First-principles data

At the r2SCAN level, the nitrogen-on-oxygen substitutional defect in InGaZnO4 (amorphous, low density, 5.53 g/cm³) (charge 0, with N bonded to Ga at 1.88 Å, Zn at 1.89 Å, In at 2.20 Å) (remark: a learned potential made the glass) shows a Bader effective charge of that N of -1.18 e.